DFT results

Calculations on tetragonal CaAl2Se4 (I422, no. 97) with r2SCAN+D3(BJ)-ATM yield a mean electron mass of 0.41 m_e.

Calculations on tetragonal RbLiMoO4 (I-4, no. 82) with r2SCAN+D3(BJ)-ATM yield a mean electron mass of 2.33 m_e.

With HSEsol, we obtain for orthorhombic CdPb3S3Se (Pmmm, no. 47) (remark: doubtful) a mean electron mass of 0.27 m_e.

Calculations on monoclinic CaInAlCl4F2 (C2, no. 5) with PBEsol yield a mean electron mass of 0.66 m_e.

Calculations on orthorhombic Au2GeSiS4 (Fmm2, no. 42) with r²SCAN yield a mean electron mass of 0.52 m_e.

Calculations on rhombohedral CaB2TiO6 (R-3c, no. 167) with PBEsol (remark: doubtful) yield a mean electron mass of 3.76 m_e.

Calculations on cubic IrPTe (P213, no. 198) with PBEsol yield a mean electron mass of 0.57 m_e.

Calculations on tetragonal K5AuO2S (P4/mmm, no. 123) with MVS yield a mean electron mass of 0.93 m_e.

With PBEsol, we obtain for tetragonal SrLi2O2 (I41/amd, no. 141) a mean electron mass of 0.44 m_e.

Calculations on rhombohedral RbInO2 (R-3m, no. 166) with mTASK yield a mean electron mass of 0.37 m_e.

Calculations on orthorhombic InAlO3 (Cmc21, no. 36) with r2SCAN+D3(BJ) yield a mean electron mass of 0.32 m_e.

With r2SCAN+D3(BJ)-ATM, we obtain for TiP2S6 (R3) a mean electron mass of 1.66 m_e.